Within PBE, orthorhombic Ge7C (Amm2) is found to have a heat of formation of 0.33 eV atom⁻¹.

Within TPSS, orthorhombic IrPtGe2 (Pmc2_1) (remark: doubtful: it includes the strain energy of another functional's geometry) is found to have a heat of formation of -0.43 eV atom⁻¹.

Within PET-OMat-S (machine-learned potential), Na2TaNbP4 (C2/m) is found to have a heat of formation of -0.50 eV atom⁻¹.

Within PBE, tetragonal CaMgTi2O6 (I-42m) (remark: doubtful: it includes the strain energy of another functional's geometry) is found to have a heat of formation of -2.90 eV atom⁻¹.

Within PET-MAD-S 1.6 (machine-learned potential), orthorhombic ordered Zn0.25Cd0.75S (Amm2) (ordered, space group Ima2) is found to have a heat of formation of -0.86 eV atom⁻¹.

tetragonal Fe3Co2Ni (P4/mmm) was studied in AM05, where its heat of formation equals 0.02 eV atom⁻¹.

Within SevenNet-0 (machine-learned potential), orthorhombic CsCuO (Cmcm) is found to have a heat of formation of -1.00 eV atom⁻¹.

y-Y2Si2O7 was studied in RPBE (remark: doubtful: it includes the strain energy of another functional's geometry), where its heat of formation equals -3.08 eV atom⁻¹.

Within PBE, GaAlO3 (R3m) is found to have a heat of formation of -2.35 eV atom⁻¹.

WRuN2 (Pmm2) was studied in PBEsol (remark: doubtful: it includes the strain energy of another functional's geometry), where its heat of formation equals 0.08 eV atom⁻¹.

cubic YMnS3 (Pm-3m) was studied in PET-OMat-S (machine-learned potential), where its heat of formation equals -0.93 eV atom⁻¹.

rhombohedral Zr2NbMoC4 (R3m) was studied in PBE, where its heat of formation equals -0.60 eV atom⁻¹.

monoclinic Pb2BiTaS6 (C2/m) was studied in PBE, where its heat of formation equals -0.53 eV atom⁻¹.

Within PBEsol, rhombohedral Mg2CdZnS4 (R-3m) is found to have a heat of formation of -0.99 eV atom⁻¹.

Within AM05, tetragonal PbSi2Ge3 (I-4m2) is found to have a heat of formation of 0.17 eV atom⁻¹.

Within PBE, trigonal ScInGa2O6 (P-3m1) is found to have a heat of formation of -2.16 eV atom⁻¹.